Simulation summary

Calculations on Ba₃Si₂P₄ [C2/c, no. 15] with r²SCAN+rVV10 yield an average partial charge on barium by Bader partitioning of 1.35 e, an average partial charge on silicon by Bader partitioning of 1.32 e and an average partial charge on phosphorus by Bader partitioning of -1.67 e.

Calculations on Pr₂AuP₃ [Pnma, no. 62] with DFT (r2SCAN) yield an average partial charge on praseodymium by Bader partitioning of 1.72 e, an average partial charge on gold by Bader partitioning of -0.50 e and an average partial charge on phosphorus by Bader partitioning of -0.98 e.

With DFT (r2SCAN), we obtain for Sc₂RuCu [P4/mmm, no. 123] an average partial charge on scandium by Bader partitioning of 1.49 e, an average partial charge on ruthenium by Bader partitioning of -1.75 e and an average partial charge on copper by Bader partitioning of -1.23 e.

With r²SCAN+U, we obtain for Sr₂₁Co₁₄O₄₃ [P-1, no. 2] an average partial charge on strontium by Bader partitioning of 1.60 e, an average partial charge on cobalt by Bader partitioning of 1.60 e and an average partial charge on oxygen by Bader partitioning of -1.30 e.